First-principles data

We ran r2SCAN with independent particles and HSE06's gap, at long wavelengths on RhSbAs (space group P21/c) (gap: HSE06, wavelength: 589, thickness: 500) and found that its static refractive index in the independent-particle approximation is 4.83 and its zero-frequency birefringence at the independent-particle level is 0.408.
When LiCl (space group P42/mnm, No. 136) is calculated with time-dependent r2SCAN, the TDDFT principal electron energy-loss peak position is 18.9 eV.
We ran the Bethe-Salpeter equation (on r2SCAN's bands) on BeB2O4 (space group R-3, No. 148) (gap: G0W0) and found that its BSE binding energy of the lowest singlet exciton is 0.751 eV, its energy offset ΔE of the lowest optically bright exciton from the lowest singlet state is 115 meV, its splitting between the lowest singlet and the first non-dark singlet is 115 meV, its total oscillator strength density of the lowest-lying bright exciton is 0.43 per nm³, its oscillator strength of the first bright exciton along its strongest polarization direction is 1.3 per nm³ and its energy of the lowest singlet exciton relative to the lowest triplet is 23.5 meV.
When Li10AuN3 (space group P-6m2) is calculated with r2SCAN+rVV10, the effective mass of electrons is 0.20 m_0.
When trirutile LiTaWO6 is calculated with DFT-r2SCAN, the volumetric mass density is 7.65 g/cm^3, the energy relative to the most stable decomposition products is -6 meV/atom and the atomisation energy per atom is 6.51 eV per atom.
We ran DFT-r2SCAN on SmH3 (space group I4/mmm, No. 139) (temperature: 600, doping: 20) (remark: 4f levels left out) and found that its dual-sign Seebeck coefficient at 600 K is -66 μV/K and its thermoelectric power factor (PF) along the most favourable axis divided by that of an untextured polycrystal, for electrons is 1.54.
We ran r2SCAN+rVV10 on beta-SeO2 (space group Pmc21, No. 26) and found that its ΔHf is -0.75 eV per atom. Measurements on SeO2 (P42/mbc) find a formation enthalpy of -230 kJ/mol (298 K).
When NaIn2GaF6 (space group Fm-3m, No. 225) is calculated with r2SCAN+rVV10, the volumetric mass density is 5.00 g/cm^3, the energy relative to the most stable decomposition products is 36 meV/atom and the atomisation energy per atom is 4.01 eV per atom.